Simulation summary

With r2SCAN-D4//ωB97X-D3(BJ), we obtain for the gas-phase dissociation C2F3Cl → C2F3 + Cl (parent molecule: chlorotrifluoroethylene) (remark: not checked against measurements) a ΔE_diss(0 K) of 4.05 eV.

Calculations on the dissociation of SeO₂ into SeO and O in the gas phase with r2SCAN-D4//ωB97X-D3(BJ) (remark: not checked against measurements) yield a ΔE_diss(0 K) of 4.10 eV.

With ωB97M-V//ωB97X-D3(BJ), we obtain for FCO–FCO bond cleavage in gas-phase (COF)₂ (parent molecule: oxalyl fluoride) (remark: not checked against measurements) a ΔE_diss(0 K) of 3.70 eV.

With PBE0-D3(BJ)//ωB97X-D3(BJ), we obtain for the gas-phase dissociation CuCp(NH3) → Cu(NH3) + Cp (remark: not checked against measurements) a ΔE_diss(0 K) of 3.09 eV.

Calculations on the gas-phase dissociation 4-MeC6H4NH2 → C6H6N (SMILES Nc1cc[c]cc1) + CH3 (parent molecule: 4-methylaniline) with ωB97M-V//ωB97X-D3(BJ) (remark: not checked against measurements) yield a ΔE_diss(0 K) of 4.48 eV.

With B2GP-PLYP-D3(BJ)//ωB97X-D3(BJ), we obtain for the gas-phase dissociation Hf(NH2)2(NMe2)2 → Hf(NH2)2(NMe2) + NMe2 (remark: not checked against measurements) a ΔE_diss(0 K) of 4.14 eV.

Calculations on the dissociation of CClBrI₂ into CClBrI and I in the gas phase with PBE0-D3(BJ)//ωB97X-D3(BJ) (remark: not checked against measurements) yield a ΔE_diss(0 K) of 1.52 eV.

With ωB97M-V//ωB97X-D3(BJ), we obtain for the dissociation of gaseous W(CO)₂ into W(CO) and CO (remark: not checked against measurements; a ground state's spin is unsure) a ΔE_diss(0 K) of 2.02 eV.

Calculations on the gas-phase dissociation BH2(OMe) → BH2 + OCH3 with PBE0-D3(BJ)//ωB97X-D3(BJ) (remark: not checked against measurements) yield a ΔE_diss(0 K) of 5.79 eV.

Calculations on the gas-phase dissociation InH2(NH3) → InH(NH3) + H with CCSD(T)//ωB97X-D3(BJ) (remark: not checked against measurements) yield a ΔE_diss(0 K) of 1.61 eV.

With PBE0-D3(BJ)//ωB97X-D3(BJ), we obtain for the gas-phase dissociation AlMe2(OSiH3) → AlMe2 + SiH3O (remark: not checked against measurements) a ΔE_diss(0 K) of 5.63 eV.

With ωB97M-V//ωB97X-D3(BJ), we obtain for the gas-phase dissociation GeMe2(iPr) → GeMe(iPr) + CH3 (remark: not checked against measurements) a ΔE_diss(0 K) of 2.06 eV.